DFT results

Within r2SCAN+rVV10, A15 Ta3Au (remark: the magnetic order is undecided) is found to have a net moment of 0.11 μB per atom.
Within HSE06, CsGdMgS3 in Cmcm is found to have a calculated band gap of 3.87 eV.
Within r2SCAN+rVV10, Cd2SeS in P3m1 is found to have a net moment of 0.00 μB per atom.
In2(CN2)3 in R-3c was studied in the study of doping limits (r2SCAN, against HSE06's band edges), where its n-type doping limit below the conduction-band bottom equals -0.36 eV, its p-type doping limit above the valence-band top equals 1.38 eV and its lower doping limit equals -0.36 eV.
Within the study of a defect (r2SCAN, against HSE06's band edges), an O interstitial in In4SnSe4 in Pa-3 is found to have a defect's formation energy in mid-gap, under the growth that favours it of 0.99 eV and an interstitial's formation energy in mid-gap, from its element of -1.77 eV.
Nb2Fe3Co in P63/mmc was studied in r²SCAN, where its density equals 8.41 g/cm³, its energy above competing phases equals 51 meV/atom, its cohesive energy equals 5.30 eV/atom and its states at Fermi level equals 1.12 per eV per atom.
HgCdSeS in R3m was studied in r2SCAN+rVV10, where its energy of formation equals -0.48 eV per atom.
PbCd24Be7O32 in Cm was studied in HSE06, where its calculated band gap with spin-orbit coupling equals 1.11 eV, its density equals 6.64 g/cm³ and its energy above competing phases equals 89 meV/atom.